DFT results

loss of one Cl atom from adsorbed IrCl3 to the Ir(111) surface, leaving IrCl2* and Cl*, at a boron precoverage of 21.3 atoms per nm², 1.03 nm² cell | rev-vdW-DF2 (remark: the barrier may be too high, as the path starts above the reactants' lowest state; the saddle has no imaginary mode on a rigid slab; the surface itself rearranges; the search may have missed a lower arrangement of the layer) | d$_{TS}$(Ir-Cl), breaking bond 2.89 Å | Q$_{ads}$^TS (Bader, net) -1.45 e | zero-point energy correction to the forward activation energy 0.00 eV